{"compound": "a-Ta2O5 (4.7 OH/nm²)", "system": "reaction SiMe3(NMe2) → SiC5H15N(H)* (in which the surface's O-H bond parts, with what it took from the surface in brackets; SiMe3(NMe2) = (dimethylamino)trimethylsilane), 1.27 nm² cell, gas at 10 Pa", "method": "transition-state theory on HSE06-D3(BJ)//r2SCAN+rVV10", "remark": "r2SCAN+rVV10 missed its lab check on sticking probabilities; no saddle was found; one patch of a glass that a learned potential made; the product can fall back, so it assumes a further step that takes 1 s; the slab has a lower form", "log10 of the net turnover frequency in s⁻¹ at 150 °C, neglecting competing reactions": 2.7, "log10 of the net turnover frequency in s⁻¹ at 250 °C, neglecting competing reactions": -0.6, "log10 of the net turnover frequency in s⁻¹ at 350 °C, neglecting competing reactions": -2.8, "log10 of the net turnover frequency in s⁻¹ at 450 °C, neglecting competing reactions": -4.4}
{"compound": "methylated amorphous SiO2 (a model of SiOCH), with 2.8 Si-CH3 and 1.4 OH per nm²", "system": "reaction [C4H10O3Si]H* + Ru(EtCp)2 → [C4H10O3Si]Ru(EtCp)* + EtCpH (Ru(EtCp)2 = bis(ethylcyclopentadienyl)ruthenium) at a full inhibitor layer of butyltrihydroxysilane (bound by Si(nBu)(OH)3 → SiC4H11O3* + H*; 2.8 per nm²), 1.45 nm² cell, gas at 10 Pa", "method": "transition-state theory on optB88-vdW//r2SCAN+rVV10", "remark": "not checked against measurements; one patch of a glass that a learned potential made; the slab may have a lower form; with estimated vibrations", "log10 of the net turnover frequency in s⁻¹ at 150 °C, neglecting competing reactions": -17.6, "log10 of the net turnover frequency in s⁻¹ at 250 °C, neglecting competing reactions": -13.5, "log10 of the net turnover frequency in s⁻¹ at 350 °C, neglecting competing reactions": -11.2}
{"compound": "β-Si3N4(0001) with 6.0 OH and 6.0 NH per nm², carrying the product of O-H* + MoOF4 → O-MoOF3* + HF", "system": "reaction MoOF3* + H2 → MoHF3(OH)*, 1.50 nm² cell, gas at 10 Pa", "method": "transition-state theory on r2SCAN+rVV10", "remark": "not checked against measurements; the precursor's own reaction is doubtful; the product can fall back, so it assumes a further step that takes 1 s; the slab has a lower form; with estimated vibrations", "log10 of the net turnover frequency in s⁻¹ at 150 °C, neglecting competing reactions": -26.9, "log10 of the net turnover frequency in s⁻¹ at 250 °C, neglecting competing reactions": -24.0, "log10 of the net turnover frequency in s⁻¹ at 350 °C, neglecting competing reactions": -22.1, "log10 of the net turnover frequency in s⁻¹ at 450 °C, neglecting competing reactions": -20.6}
{"compound": "a-HfO2 (6.7 OH/nm²)", "system": "reaction O-H* + WCl5 → O-WCl4* + HCl, 1.19 nm² cell, gas at 10 Pa", "method": "transition-state theory on r2SCAN+rVV10", "remark": "this method missed its lab check on sticking probabilities; a higher saddle may lie on the way; includes a rearrangement of the surface; one patch of a glass that a learned potential made; other bonds change too; the saddle may be that of another motion; with estimated vibrations", "log10 of the net turnover frequency in s⁻¹ at 150 °C, neglecting competing reactions": 0.1, "log10 of the net turnover frequency in s⁻¹ at 250 °C, neglecting competing reactions": 2.7, "log10 of the net turnover frequency in s⁻¹ at 350 °C, neglecting competing reactions": 3.8, "log10 of the net turnover frequency in s⁻¹ at 450 °C, neglecting competing reactions": 4.0}
{"compound": "Ru(0001) (clean surface)", "system": "reaction MoCl5 → MoCl4* + Cl* at a full inhibitor layer of pyridine (bound by pyridine → pyridine*; 2.5 per nm²), 1.57 nm² cell, gas at 10 Pa", "method": "transition-state theory on rev-vdW-DF2//r2SCAN+rVV10", "remark": "not checked against measurements; includes a rearrangement of the surface; the inhibitors move aside, over an unknown barrier; with estimated vibrations", "log10 of the net turnover frequency in s⁻¹ at 250 °C, neglecting competing reactions": 4.1, "log10 of the net turnover frequency in s⁻¹ at 400 °C, neglecting competing reactions": 4.1, "log10 of the net turnover frequency in s⁻¹ at 550 °C, neglecting competing reactions": 4.0}
{"compound": "bare TiN(100) slab", "system": "reaction Hacac → C5H7O2* + H* (by C-H scission, with the H going to the surface's N; Hacac = acetylacetone (enol)), 1.16 nm² cell, gas at 10 Pa", "method": "transition-state theory on optB88-vdW//r2SCAN+rVV10", "remark": "r2SCAN+rVV10 missed its lab check on sticking probabilities; the product can fall back, so it assumes a further step that takes 1 s; with estimated vibrations", "log10 of the net turnover frequency in s⁻¹ at 150 °C, neglecting competing reactions": -9.1, "log10 of the net turnover frequency in s⁻¹ at 250 °C, neglecting competing reactions": -7.1, "log10 of the net turnover frequency in s⁻¹ at 350 °C, neglecting competing reactions": -6.2, "log10 of the net turnover frequency in s⁻¹ at 450 °C, neglecting competing reactions": -7.1}
{"compound": "amorphous TiO2 substrate (OH coverage 4.1 nm⁻²) on which Mo(CO)6 has reacted to give surface-bound Mo(CO)5 and free CO", "system": "reaction Mo(CO)5* + H2 → Mo(CO)5(H2) (which leaves the surface), 1.46 nm² cell, gas at 10 Pa", "method": "transition-state theory on ωB97M-V//r2SCAN+rVV10", "remark": "not checked against measurements; one patch of a glass that a learned potential made", "log10 of the net turnover frequency in s⁻¹ at 150 °C, neglecting competing reactions": -4.5, "log10 of the net turnover frequency in s⁻¹ at 250 °C, neglecting competing reactions": -2.9, "log10 of the net turnover frequency in s⁻¹ at 350 °C, neglecting competing reactions": -1.8, "log10 of the net turnover frequency in s⁻¹ at 450 °C, neglecting competing reactions": -0.9}
{"compound": "a-Al2O3 (7.2 OH/nm²)", "system": "reaction MoCl5 → MoCl4* + Cl* at a full inhibitor layer of benzotriazole (bound by benzotriazole + OH* → C6H4N3* + H2O; 3.6 per nm²), 1.11 nm² cell, gas at 10 Pa", "method": "transition-state theory on HSE06-D3(BJ)//r2SCAN+rVV10", "remark": "not checked against measurements; a structure isn't fully relaxed; from a constrained structure, not a true saddle; one patch of a glass that a learned potential made; the final products' energy is unknown; the slab has a lower form; the top may be a constrained point on the way into the layer; with estimated vibrations", "log10 of the net turnover frequency in s⁻¹ at 250 °C, neglecting competing reactions": -30.7, "log10 of the net turnover frequency in s⁻¹ at 400 °C, neglecting competing reactions": -24.4, "log10 of the net turnover frequency in s⁻¹ at 550 °C, neglecting competing reactions": -20.4}
{"compound": "W(110) (clean surface)", "system": "reaction MoCl5 → MoCl4* + Cl* at a full inhibitor layer of trimethylamine (bound by NMe3 → C3H8N* + ½ H2; 3.4 per nm²), less one molecule per cell,, 1.48 nm² cell, gas at 10 Pa", "method": "transition-state theory on rev-vdW-DF2//r2SCAN+rVV10", "remark": "not checked against measurements; an unconfirmed saddle; other bonds change too; with estimated vibrations", "log10 of the net turnover frequency in s⁻¹ at 250 °C, neglecting competing reactions": 4.1, "log10 of the net turnover frequency in s⁻¹ at 400 °C, neglecting competing reactions": 4.1, "log10 of the net turnover frequency in s⁻¹ at 550 °C, neglecting competing reactions": 4.0}
{"compound": "H/Si(110) (1 H on each first-layer Si)", "system": "reaction PCl3 → PCl2* + Cl* (opening one of the surface's Si-Si bonds), 1.25 nm² cell, gas at 10 Pa", "method": "transition-state theory on optB88-vdW//r2SCAN+rVV10", "remark": "r2SCAN+rVV10 missed its lab check on sticking probabilities; the product can fall back, so it assumes a further step that takes 1 s; with estimated vibrations", "log10 of the net turnover frequency in s⁻¹ at 150 °C, neglecting competing reactions": -20.6, "log10 of the net turnover frequency in s⁻¹ at 250 °C, neglecting competing reactions": -16.7, "log10 of the net turnover frequency in s⁻¹ at 350 °C, neglecting competing reactions": -14.4, "log10 of the net turnover frequency in s⁻¹ at 450 °C, neglecting competing reactions": -14.0}
{"compound": "Pt(111) (clean surface)", "system": "reaction [C4H9S]* + HfCl4 → Cl* + [C4H9S]HfCl3 at a full inhibitor layer of butanethiol (bound by BuSH → C4H9S* + ½ H2; 5.4 per nm²), 1.67 nm² cell, gas at 10 Pa", "method": "transition-state theory on r2SCAN+rVV10", "remark": "not checked against measurements; from a constrained structure, not a true saddle; the products lie above the transition state; the separated products may be too high; with estimated vibrations", "log10 of the net turnover frequency in s⁻¹ at 150 °C, neglecting competing reactions": -14.7, "log10 of the net turnover frequency in s⁻¹ at 250 °C, neglecting competing reactions": -11.9, "log10 of the net turnover frequency in s⁻¹ at 350 °C, neglecting competing reactions": -10.0}
{"compound": "amorphous WO3 surface bearing 4.1 OH groups per square nanometer, a model of the native oxide on W metal", "system": "reaction [C2H3O2]* + Ru(EtCp)2 → EtCp* + [C2H3O2]Ru(EtCp) (Ru(EtCp)2 = bis(ethylcyclopentadienyl)ruthenium) at a full inhibitor layer of acetic acid (bound by AcOH + OH* → C2H3O2* + H2O; 3.4 per nm²), less one molecule per cell,, 1.46 nm² cell, gas at 10 Pa", "method": "transition-state theory on r2SCAN+rVV10", "remark": "not checked against measurements; a higher saddle may lie on the way; an inhibitor lifts off the surface, over an unknown barrier; from a constrained structure, not a true saddle; its electronic state is in doubt; may be too low, as electrons probably enter the slab's coarsely sampled conduction band; one patch of a glass that a learned potential made; with estimated vibrations", "log10 of the net turnover frequency in s⁻¹ at 150 °C, neglecting competing reactions": -31.6, "log10 of the net turnover frequency in s⁻¹ at 250 °C, neglecting competing reactions": -25.0, "log10 of the net turnover frequency in s⁻¹ at 350 °C, neglecting competing reactions": -20.4}
{"compound": "Mo(110) (clean surface)", "system": "reaction Hf(NMe2)4 → C8H23HfN4* + H* (by C-H scission; Hf(NMe2)4 = tetrakis(dimethylamido)hafnium) at a full inhibitor layer of butylphosphonic acid (bound by BuPO3H2 → PC4H10O3* + ½ H2; 5.9 per nm²), less one molecule per cell,, 1.54 nm² cell, gas at 10 Pa", "method": "transition-state theory on optB88-vdW//r2SCAN+rVV10", "remark": "not checked against measurements; a structure isn't fully relaxed; from a constrained structure, not a true saddle; the final products' energy is unknown; the inhibitors move aside, over an unknown barrier; the reference layer relaxed to a lower form; with estimated vibrations", "log10 of the net turnover frequency in s⁻¹ at 150 °C, neglecting competing reactions": -84.0, "log10 of the net turnover frequency in s⁻¹ at 250 °C, neglecting competing reactions": -69.1, "log10 of the net turnover frequency in s⁻¹ at 350 °C, neglecting competing reactions": -59.0}
{"compound": "a-InGaZnO4 (6.9 OH/nm²)", "system": "reaction O-H* + MoO2Cl2 → O-MoOCl2(OH)*, 1.16 nm² cell, gas at 10 Pa", "method": "transition-state theory on rev-vdW-DF2//r2SCAN+rVV10", "remark": "this method missed its lab check on sticking probabilities; a lower path may exist; one patch of a glass that a learned potential made; the adsorbed molecule has a nearly broken bond; the product can fall back, so it assumes a further step that takes 1 s; the slab has a lower form; with estimated vibrations", "log10 of the net turnover frequency in s⁻¹ at 150 °C, neglecting competing reactions": -1.4, "log10 of the net turnover frequency in s⁻¹ at 250 °C, neglecting competing reactions": -1.5, "log10 of the net turnover frequency in s⁻¹ at 350 °C, neglecting competing reactions": -3.3, "log10 of the net turnover frequency in s⁻¹ at 450 °C, neglecting competing reactions": -4.6}
{"compound": "a-Si2N2O with NH2, OH and NH surface densities of 1.7, 3.4 and 3.4 nm⁻²", "system": "reaction N-H* + SiHCl3 → N-SiHCl2* + HCl, 1.18 nm² cell, gas at 10 Pa", "method": "transition-state theory on rev-vdW-DF2//r2SCAN+rVV10", "remark": "this method missed its lab check on sticking probabilities; includes a surface proton's move; its edge-sharing tetrahedra may be unusually reactive; one patch of a glass that a learned potential made; the product isn't quite the equation's; the slab has a lower form; with estimated vibrations", "log10 of the net turnover frequency in s⁻¹ at 150 °C, neglecting competing reactions": -2.2, "log10 of the net turnover frequency in s⁻¹ at 250 °C, neglecting competing reactions": -1.9, "log10 of the net turnover frequency in s⁻¹ at 350 °C, neglecting competing reactions": -1.6, "log10 of the net turnover frequency in s⁻¹ at 450 °C, neglecting competing reactions": -1.5}
{"compound": "model ruthenium native oxide, disordered RuO2 on Ru(0001), OH density 3.8 per nm²", "system": "reaction [C6H5N]H* + Hf(NMe2)4 → [C6H5N]Hf(NMe2)3* + HNMe2 (Hf(NMe2)4 = tetrakis(dimethylamido)hafnium) at a full inhibitor layer of aniline (bound by aniline + OH* → C6H6N* + H2O; 3.8 per nm²), less one molecule per cell,, 1.57 nm² cell, gas at 10 Pa", "method": "transition-state theory on r2SCAN+rVV10", "remark": "not checked against measurements; its electronic state is in doubt; one patch of a glass that a learned potential made; with estimated vibrations", "log10 of the net turnover frequency in s⁻¹ at 150 °C, neglecting competing reactions": -1.9, "log10 of the net turnover frequency in s⁻¹ at 250 °C, neglecting competing reactions": -2.6, "log10 of the net turnover frequency in s⁻¹ at 350 °C, neglecting competing reactions": -3.0}
{"compound": "wurtzite CoO(0001) with 5.7 bridging OH per nm² (a model of cobalt's native oxide)", "system": "reaction [C4H9S]* + HfCl4 → Cl* + [C4H9S]HfCl3 at a full inhibitor layer of butanethiol (bound by BuSH + OH* → C4H9S* + H2O; 5.7 per nm²), less one molecule per cell,, 1.40 nm² cell, gas at 10 Pa", "method": "transition-state theory on rev-vdW-DF2//r2SCAN+rVV10", "remark": "not checked against measurements; from a constrained structure, not a true saddle; the constraint may raise the top; the products lie above the transition state; this method nearly closes the oxide's gap; with estimated vibrations", "log10 of the net turnover frequency in s⁻¹ at 150 °C, neglecting competing reactions": -9.9, "log10 of the net turnover frequency in s⁻¹ at 250 °C, neglecting competing reactions": -8.0, "log10 of the net turnover frequency in s⁻¹ at 350 °C, neglecting competing reactions": -6.6}
{"compound": "AlN(0001) surface terminated by NH2 on three quarters of the top Al and by NH3 on the remaining quarter", "system": "reaction Mo(PhEt)2 → Mo(PhEt)* + PhEt (Mo(PhEt)2 = bis(ethylbenzene)molybdenum), 1.00 nm² cell, gas at 10 Pa", "method": "transition-state theory on rev-vdW-DF2//r2SCAN+rVV10", "remark": "this method missed its lab check on sticking probabilities; a lower path may exist; a structure isn't fully relaxed; from a constrained structure, not a true saddle; the polar slab has an unscreened field; with estimated vibrations", "log10 of the net turnover frequency in s⁻¹ at 150 °C, neglecting competing reactions": -12.2, "log10 of the net turnover frequency in s⁻¹ at 250 °C, neglecting competing reactions": -10.4, "log10 of the net turnover frequency in s⁻¹ at 350 °C, neglecting competing reactions": -9.2, "log10 of the net turnover frequency in s⁻¹ at 450 °C, neglecting competing reactions": -8.3}
{"compound": "hydroxylated monoclinic ZrO2 (-111) surface with a bridging OH density of 4.5 nm⁻²", "system": "reaction C4H9S* → C4H8 + S* + H* at a full inhibitor layer of butanethiol (bound by BuSH + OH* → C4H9S* + H2O; 3.0 per nm²), 1.33 nm² cell", "method": "transition-state theory on r2SCAN+rVV10", "remark": "this method missed its lab check on layers' densities and losses; the loss may only thin the layer; with estimated vibrations", "log10 of the net turnover frequency in s⁻¹ at 150 °C, neglecting competing reactions": -12.6, "log10 of the net turnover frequency in s⁻¹ at 250 °C, neglecting competing reactions": -7.7, "log10 of the net turnover frequency in s⁻¹ at 350 °C, neglecting competing reactions": -4.3, "log10 of the net turnover frequency in s⁻¹ at 450 °C, neglecting competing reactions": -1.9}
{"compound": "Cu(111) (clean surface)", "system": "reaction [C6H5N]H* + Hf(NO3)4 → [C6H5N]Hf(NO3)3* + HNO3 at a full inhibitor layer of aniline (bound by aniline → C6H6N* + ½ H2; 5.4 per nm²), 1.48 nm² cell, gas at 10 Pa", "method": "transition-state theory on r2SCAN+rVV10", "remark": "not checked against measurements; a lower path may exist; from a constrained structure, not a true saddle; the final products' energy is unknown; with estimated vibrations", "log10 of the net turnover frequency in s⁻¹ at 150 °C, neglecting competing reactions": -87.1, "log10 of the net turnover frequency in s⁻¹ at 250 °C, neglecting competing reactions": -70.7, "log10 of the net turnover frequency in s⁻¹ at 350 °C, neglecting competing reactions": -59.4}